Simulation summary

Task: estimate the DD-PBE0 on HSE06 geometries result for Cr replacing Al in aluminum nitride (charge -1, spin 2, about C3v symmetry, nucleus: Cr with 4 N at 2.03 to 2.07 Å, part of the defect and with the most spin) (remark: transition-metal guests' couplings missed their lab check; the orbital term is left out, and may be large).
Answer: isotropic ⁵³Cr hyperfine coupling a 22.0 MHz and axial ⁵³Cr hyperfine coupling b (A∥ = a + 2b) 6.54 MHz